ScInN2 (R-3m) by PBEsol → CBM effective mass 0.41 m0